hydroxylated monoclinic HfO2(-111), with 2.3 terminal OH and 2.3 bridging OH per nm², surface Hf atom (bonded to 6 O, and to Cl of the adsorbate; 1.8 Å below the adsorbate-free surface's top heavy atom; one of 2 alike) beside the adsorbed product of the step O-H* + ZrCl4 → O-ZrCl3* + HCl, coverage 0.76 per nm² by r²SCAN+rVV10 (remark: the product may have lower forms) => shortest bond length Hf-O 2.06 Å, longest bond length Hf-O 2.29 Å, bond length Hf-Cl (to the adsorbate) 2.71 Å